Calculated properties

With r²SCAN, we obtain for a (0001) slab of MgSr3Si8 [R32] a surface energy of 0.79 J m⁻². Calculations on a (21-30) slab of Al2PtHf6 [P-62m] with r²SCAN yield a surface energy of 2.10 J m⁻². Calculations on a (01-18) slab of Al4Pr3LaO12 [R32] with r²SCAN yield a surface energy of 1.55 J m⁻². Calculations on a (001) slab of Nb6Ta5Hf [Immm] with r²SCAN yield a surface energy of 2.23 J m⁻². With r²SCAN, we obtain for the (103) surface of Cr5B3 [I4/mcm] (no spin) a surface energy of 3.77 J m⁻². With r2SCAN+rVV10, we obtain for a (11-1) slab of Ga2CuAgTe2Se2 [C2] a surface energy of 0.50 J m⁻². With r²SCAN, we obtain for a (11-20) slab of GaInZn2O5 [P6_3/mmc] a surface energy of 1.23 J m⁻². With r2SCAN+rVV10, we obtain for a (010) slab of In4SeS3 [Pmn2_1] a surface energy of 0.10 J m⁻². Calculations on a (021) slab of PtNa2S2 [Cmc2_1] with r2SCAN+rVV10 yield a surface energy of 0.56 J m⁻². With PBEsol, we obtain for a (113) slab of CuYSb2 [P4/nmm] a surface energy of 0.90 J m⁻². With r²SCAN, we obtain for the (210) surface of GdAg4Cd [F-43m] a surface energy of 1.12 J m⁻². Calculations on a (001) slab of scheelite-type ZrSiO4 with r2SCAN+rVV10 yield a surface energy of 1.39 J m⁻². With r²SCAN, we obtain for the (001) surface of Sc5SiTe5 [C2/m] a surface energy of 0.52 J m⁻². With r²SCAN, we obtain for the (110) surface of V5Ge2B [I4/mcm] a surface energy of 2.12 J m⁻². Calculations on a (411) slab of Bi2ZnTi4 [I4/mcm] with r²SCAN yield a surface energy of 1.19 J m⁻². With r²SCAN, we obtain for a (112) slab of InPtSr [Pnma] a surface energy of 0.81 J m⁻². Calculations on a (170) slab of V2B3 [Cmcm] with r²SCAN yield a surface energy of 3.01 J m⁻². With r²SCAN, we obtain for the (041) surface of ScGe2 [Cmcm] a surface energy of 1.17 J m⁻². With r2SCAN+rVV10, we obtain for a (001) slab of PdNa2Se2 [Cmc2_1] a surface energy of 0.34 J m⁻². With r²SCAN, we obtain for a (101) slab of Zn5SeS4 [I-4m2] a surface energy of 0.61 J m⁻². Calculations on a (10-10) slab of PbS2 [P-3m1] with r2SCAN+rVV10 yield a surface energy of 0.25 J m⁻². With r²SCAN, we obtain for a (100) slab of ZnPtGe [Pnma] a surface energy of 0.71 J m⁻². Calculations on a (110) slab of SnSr2O4 [P4_2/ncm] with r²SCAN yield a surface energy of 1.09 J m⁻². Calculations on a (001) slab of Mn4NbTi5 [P4/mmm] with r²SCAN yield a surface energy of 1.82 J m⁻². With r²SCAN, we obtain for a (013) slab of GaFeMn [Pnma] a surface energy of 1.82 J m⁻². With r²SCAN, we obtain for a (001) slab of GaFeTa4 [P4/mcc] a surface energy of 2.75 J m⁻². With r²SCAN, we obtain for a (110) slab of NiCo4Mn2SiB2 [P4/mbm] a surface energy of 2.54 J m⁻². With r²SCAN, we obtain for a (20-1) slab of CuZr2Si2 [C2/m] a surface energy of 2.03 J m⁻². With r2SCAN+rVV10, we obtain for the (101) surface of Pr4SnBi2 [I-42d] a surface energy of 1.01 J m⁻². Calculations on a (105) slab of Ni2ErSi2 [I4/mmm] (ISPIN = 1) with r²SCAN yield a surface energy of 1.83 J m⁻². With r2SCAN+rVV10, we obtain for a (010) slab of Pb3CaSe4 [Cmmm] a surface energy of 0.41 J m⁻². With r2SCAN+rVV10, we obtain for a (001) slab of LiNaTe [Pnma] a surface energy of 0.47 J m⁻².